Simulation summary

Q: What does a mean-field microkinetic model on rev-vdW-DF2 (worse than guessing on published processes) give for thermal ALD of Mo on Mo(321) from MoCl5, then CH3OH (doses: 10 Pa for 2 s then 100 Pa for 10 s, with 5 s purges) (remark: this model missed its lab check; every site acts as a step edge in the model; no growth of Mo, with solid MoCl2 favoured; that may be false, as this functional puts deposition too far uphill)?
A: The net growth per cycle of molybdenum at a deposition temperature of 100 °C is 0.00 atoms/nm², the net growth per cycle of molybdenum at a deposition temperature of 200 °C is 0.00 atoms/nm² and the net growth per cycle of molybdenum at a deposition temperature of 300 °C is 0.00 atoms/nm².